glassy InGaZnO4, In atom (bonded to 5 O at 2.00 to 2.25 Å), non-defective cell, melt-quench realization 7 by HSE06 on r2SCAN geometries (remark: such values missed their lab check, which had only other elements; a learned potential made the glass; the sign means little, as η is near 1) → ¹¹⁵In nuclear quadrupole coupling constant (C_Q) -154 MHz